protolysis reaction MoF₅(g) + CH₃CH(CH₃)OH(g) → Mo(CH₃CH(CH₃)O)F₄(g) + HF(g) | ωB97X-D3(BJ) | Mo-O distance (new bond in the first product): 1.81 Å | Mo-O Mayer bond order (new bond in the first product): 1.17 | Hirshfeld charge on the Mo in the first product: 1.01 e | H-F distance (new bond in the second product): 0.93 Å | H-F Mayer bond order (new bond in the second product): 0.97
a-As₂Se₃, reaction As-Se + HF → As-F + H-Se of one molecule with one As-Se bond, single 2.49 Å bond picked for low TS energy, attacked As 3-fold coordinated by Se, leaving Se 2-fold coordinated by As, bond angle at that Se 90° | rev-vdW-DF2 on r2SCAN+rVV10 geometries (remark: the same calculation in r2SCAN+rVV10 missed its lab check on reaction energies; a learned potential made the glass) | reaction energy (from the free gas and the empty glass, negative if favourable): 0.31 eV
Be/Ge co-doped zinc-blende AlN (12.5% Be and 12.5% Ge, as fractions of cation sites), relaxed lattice parameters and positions (zero stress), one Al₃₆Be₆Ge₆N₄₈ SQS, no configurational averaging | DFT-r2SCAN (remark: not checked against measurements) | lattice constant a: 4.335 Å
m-HfO₂(001), bare and reconstructed, then with O replaced by 2 F at 0.9 per nm², recoil ejection of HfF from the surface, 23.85 eV recoil along the outward surface normal applied to HfF as a unit, bridging ligands included, 6 Hf-O and 1 F-Hf surface bonds, Hf 1.42 Å beneath the topmost atom, 1.06 nm² supercell, T = 0 K, single MD trajectory, fragment taken as the kicked atoms with any ligands carried along, less any that detached | r2SCAN molecular dynamics | rise of the departing fragment (at 10.56 fs): 0.50 Å | rise of the departing fragment (at 22.54 fs): 1.02 Å | rise of the departing fragment (at 35.19 fs): 1.53 Å | rise of the departing fragment (at 48.82 fs): 2.03 Å | rise of the departing fragment (at 64.29 fs): 2.55 Å | rise of the departing fragment (at 80.13 fs): 3.01 Å
polar orthorhombic (Pca21) Hf₀.₅Zr₀.₅O₂ with Ca on 6.25% of the cation sites and Ta on 12.5% of the cation sites, σ = 0, one Hf₁₃Zr₁₃Ta₄Ca₂O₆₄ SQS supercell, coherent polarization reversal with polar/spacer layer exchange | DFT (LDA) (remark: not checked against measurements) | energy of the reversed state relative to the start, with the dopants left in place: 4.1 meV per formula unit | spontaneous polarization (half the charge switched along c): 56.2 μC/cm²
a-In-Zn-O (In:Zn = 2:1) containing an O_i defect, at a site where it rests at charge 0 as a peroxide ion, with O bonded to In at 2.16 Å, In at 2.36 Å, In at 2.43 Å, In at 2.57 Å, and O bonded to In at 2.20 Å, In at 2.31 Å, Fermi level at the conduction band minimum, against ½O2 | HISS (remark: a learned potential made the glass; not checked against measurements, and a related check on crystals missed; a single hole may be bound too weakly; one site in one model; a lower form of another sort isn't counted) | formation energy (charge -1): 0.38 eV
a regular Si-O bond near the interface of SiO2 on relaxed Si0.25Ge0.75(001), 0.4 Å into the Si0.25Ge0.75 from interface 1, total charge 0, reaction: Si-O + H2 → Si-H + H-O | r2SCAN+rVV10 (remark: one path at one site in one model; not checked against measurements) | energy of the initial state relative to the neutral site alone and H2 in the gas: 0.01 eV | energy of the transition state relative to the neutral site alone and H2 in the gas: 2.22 eV
monoclinic Ga₂O₃, N interstitial, neutral spin-1/2 defects at 1×10²⁰ cm⁻³, direction-averaged | PBEsol (partly with r2SCAN force constants) + T-matrix and Boltzmann transport (remark: the same calculation in r2SCAN missed its lab check; leaves out scattering by the defect's spin or reorientation; probably a little high, from the phonon mesh) | reduction of the lattice thermal conductivity at 300 K: 11 % | added thermal resistivity at 300 K: 7.3 m K/kW
bcc Mo Σ11 (113)[11̄0] symmetric tilt grain boundary containing Ge, solute in its most stable interstitial site, area per solute 0.99 nm² | DFT-r2SCAN (remark: this method missed its lab check) | segregation energy from a substitutional site in bulk Mo (negative if bound): -0.15 eV
Zr(C2H5)CpCl2 adsorbed on Al-terminated D023-ZrAl3(110) | RPBE//rev-vdW-DF2 (remark: the same calculation in rev-vdW-DF2 missed its lab check; a bond is so stretched that an adsorbate may be little more than its pieces) | formation energy (against Zr(s), CH4(g), HCl(g) and H2(g)): 4.22 eV
2H-AlN, complex of Ge replacing Al and Ga replacing Al, defect charge of -1 | DFT-r2SCAN (remark: such values missed their lab check, which had only other elements) | initial-state Al 2p binding-energy shift from the perfect crystal (mean over 3 atoms 4.1 Å from the defect's centre, the higher in value of 2 sorts there): -0.28 eV | initial-state Al 2p binding-energy shift from the perfect crystal (one atom 4.6 Å from the defect's centre): -0.28 eV | initial-state Al 2p binding-energy shift from the perfect crystal (one atom 5.0 Å from the defect's centre): -0.62 eV
ordered In₀.₇₅Al₀.₂₅As (P4̄3m, No. 215), Ar interstitial, ordered phase of the alloy | DFT-HSE06 (remark: the carriers may be the host's own; a charge may not be stable; a lower state may be missing; spin-orbit coupling matters here, and is left out; this method missed its lab check) | transition level above valence band (+2/0): 0.23 eV | transition level below conduction band (+2/0): 0.81 eV